{"compound": "VTiSi2", "space_group": "Cmmm", "method": "PW91", "remark": "doubtful: it includes the strain energy of another functional's geometry", "formation energy from the elements [eV/atom]": -0.4}
{"compound": "hexagonal Tb2NiAs2", "space_group": "P6_3/mmc", "method": "DFT (PBE)", "formation energy from the elements [eV/atom]": -1.2}
{"compound": "tetragonal ordered BaPd2P0.5As1.5", "space_group": "P4mm", "method": "PET-OMat-S (machine-learned potential)", "formation energy from the elements [eV/atom]": -0.8}
{"compound": "orthorhombic CuAuSn8", "space_group": "C222", "method": "DFT (PBEsol)", "formation energy from the elements [eV/atom]": -0.1}
{"compound": "rhombohedral InBBi2", "space_group": "R3m", "method": "PET-OMAD-S (machine-learned potential)", "formation energy from the elements [eV/atom]": 0.5}
{"compound": "tetragonal Pb3CrO4F", "space_group": "I4/mcm", "method": "PBE+U", "formation energy from the elements [eV/atom]": -1.6}
{"compound": "monoclinic ordered ZnGa0.5Al1.5O4", "space_group": "Cm", "method": "DFT (LDA)", "remark": "doubtful: it includes the strain energy of another functional's geometry", "formation energy from the elements [eV/atom]": -2.6}
{"compound": "tetragonal Sr2ZrNbO6", "space_group": "P4/mmm", "method": "vdW-DF-cx", "remark": "doubtful: it includes the strain energy of another functional's geometry", "formation energy from the elements [eV/atom]": -3.3}